Computed values

compound; system; theory; remark; interatomic In-P distance in the activated complex (bond cleaved by the reaction) [angstrom]; interatomic Cl-In distance in the activated complex (bond cleaved by the reaction) [angstrom]; lower bound on the imaginary frequency of the transition state [1/cm]
clean InP(110) surface; "etch step (*Cl)(*PCl)InCl2 → the surface without it + InCl3(g) (InCl3 leaving; once the site has reacted with 3 Cl2), 1.47 nm² surface cell"; r2SCAN+rVV10; "it's only for a move to another site; the saddle may be that of another motion"; 2.81; 2.93; 64